First-principles data

When CHC(C)NH2/CoSi2(110) with mixed Co/Si termination is calculated with rev-vdW-DF2, the shortest C–Si bond length between adsorbate and surface is 1.85 Å, the shortest C–Co bond length between adsorbate and surface is 1.87 Å, the longest C–C bond in the adsorbed species is 1.47 Å, the r(C–H) within the adsorbate is 1.10 Å, the r(C–N) within the adsorbate is 1.36 Å and the max. N-H bond length (adsorbate) is 1.02 Å.

We ran rev-vdW-DF2 on cyclo[CH2CH2CH2CH2CH]/Mo5Si3(110) adsorption system (Si-terminated surface) and found that its shortest C–Si bond length between adsorbate and surface is 1.93 Å and its longest C–C bond in the adsorbed species is 1.56 Å.